Q: What does r2SCAN give for Ti₆Si₂BC in C2/m, No. 12 (+2% biaxial strain in (001), no Poisson relaxation)?
A: The average nearest-neighbor distance ⟨d_NN⟩ is 2.261 Å, the min. Si–1NN distance is 2.652 Å and the first-shell Si bond distance (max.) is 3.371 Å.

Q: What does PBEsol give for Co₂Pt in Cmcm, No. 63 (-3.6% [100] uniaxial strain, lateral dimensions fixed)?
A: The average nearest-neighbor distance ⟨d_NN⟩ is 2.491 Å, the min. Co–1NN distance is 2.491 Å and the first-shell Co bond distance (max.) is 2.636 Å.

Task: estimate the PBEsol result for CaGeTe₂O₈ in R3̄m, No. 166.
Answer: volume 14.1 Å³/atom

Task: estimate the HISS result for Cm₃CdO₄ in R3̄m, No. 166 (remark: doubtful).
Answer: calculated energy band gap 0.00 eV

Task: estimate the PET-OMat-S (machine-learned potential) result for AgCuIn₂Bi₄ in P3m1, No. 156.
Answer: volume 28.5 Å³/atom

Task: estimate the MACE-MPA-0 (machine-learned potential) result for RuPt₄Ni₃ in I4/mmm, No. 139.
Answer: lowest zone-center optical phonon frequency (negative if imaginary) 80.59 cm^-1

Task: estimate the HSE06 result for Ca₆MoWO₁₂ in R3̄, No. 148.
Answer: calculated energy band gap 4.16 eV

Task: estimate the TM result for Co₃Cu₃Sn₂ in Pmmm, No. 47.
Answer: average DOS within approximately ±0.2 eV of the Fermi level 0.769 states/eV per atom, spin polarization near E_F -36.20 % and maximum site-projected spin moment 1.338 μB